DFT results

At the r2SCAN level, wz-Al₀.₆₇Sc₀.₃₃N with a cation-site In concentration of 12.5% (zero stress, single Al₂₆Sc₁₆In₆N₄₈ SQS, monodomain state) (remark: the same calculation in r2SCAN+rVV10 missed its lab check) shows a piezoelectric strain constant d33 of 19.1 pm/V, a piezoelectric strain constant d31 of -7.1 pm/V, a piezoelectric strain constant d15 of -2.8 pm/V and a piezoelectric strain coefficient d33,f of a laterally clamped film, along c of 10.64 pm/V.

According to PBEsol, Ta,N-codoped polar orthorhombic HfO₂ (Pca2₁) with Ta on 3.12% of cation sites and N on 1.56% of anion sites (σ = 0, Hf₃₁TaO₆₃N SQS (one configuration), monodomain, direction 1 = longest axis, direction 3 = +P defined from the fluorite structure) (remark: not checked against measurements) has a piezoelectric strain constant d33 of -1.8 pm/V, a piezoelectric strain constant d31 of -2.9 pm/V, a piezoelectric strain constant d32 of -1.9 pm/V, a piezoelectric strain constant d15 of -2.8 pm/V, a piezoelectric strain constant d24 of 7.8 pm/V and a piezoelectric strain coefficient d33,f of a laterally clamped film, along c of -3.28 pm/V.

According to r2SCAN, wz-Zn₀.₆₇Mg₀.₃₃O with Hf and compensating vacancies on 4.17% and 4.17% of the cation lattice sites, respectively (zero stress, single Zn₂₈Mg₁₆Hf₂O₄₈ SQS, monodomain state) (remark: the same calculation in r2SCAN+rVV10 missed its lab check) has a piezoelectric strain constant d33 of 29.7 pm/V, a piezoelectric strain constant d31 of -11.1 pm/V, a piezoelectric strain constant d15 of -8.0 pm/V and a piezoelectric strain coefficient d33,f of a laterally clamped film, along c of 12.90 pm/V.

According to LDA, cation-codoped polar orthorhombic HfO₂ containing In (6.25% of cation sites) and Ta (6.25% of cation sites) (σ = 0, Hf₂₈In₂Ta₂O₆₄ SQS (one configuration), monodomain, direction 1 = longest axis, direction 3 = +P defined from the fluorite structure) (remark: not checked against measurements) has a piezoelectric strain constant d33 of -2.5 pm/V, a piezoelectric strain constant d31 of -2.2 pm/V, a piezoelectric strain constant d32 of -1.5 pm/V, a piezoelectric strain constant d15 of -1.8 pm/V, a piezoelectric strain constant d24 of 7.5 pm/V and a piezoelectric strain coefficient d33,f of a laterally clamped film, along c of -3.76 pm/V.

At the HSE06 level, oxygen-deficient, lanthanum-doped ZrO₂ in the polar Pca21 structure (compensating vacancies on 1.56% of O sites, dopants on 6.25% of cation sites and filling adjacent cation layers one by one along the c axis) (stress-free Zr₃₀La₂O₆₃ cell, monodomain, 1 = long axis, 3 = polarization direction with fluorite as the nonpolar reference) (remark: not checked against measurements) shows a piezoelectric strain constant d33 of -1.9 pm/V, a piezoelectric strain constant d31 of -4.2 pm/V, a piezoelectric strain constant d32 of -3.6 pm/V, a piezoelectric strain constant d15 of -3.5 pm/V, a piezoelectric strain constant d24 of 9.0 pm/V and a piezoelectric strain coefficient d33,f of a laterally clamped film, along c of -4.13 pm/V.

According to LDA, wurtzite Zn0.67Mg0.33O with Al on 8.33% of the cation sites and compensating vacancies on 4.17% of the cation sites (stress-free, one quasi-random Zn26Mg16Al4O48 cell, single domain) (remark: the same calculation in r2SCAN+rVV10 missed its lab check) has a piezoelectric strain constant d33 of 25.4 pm/V, a piezoelectric strain constant d31 of -10.3 pm/V, a piezoelectric strain constant d15 of -11.5 pm/V and a piezoelectric strain coefficient d33,f of a laterally clamped film, along c of 11.48 pm/V.